DFT results

| Compound | Symmetry | Theory | Remark | Energy of mixing from CaF2 and MgF2 in the Fm-3m structure [meV/atom] |
|---|---|---|---|---|
| Ca3MgF8 | Pm-3m | MACE-MPA-0 (machine-learned potential) | doubtful: the cell and its end members may not have kept one structure | 32.10 |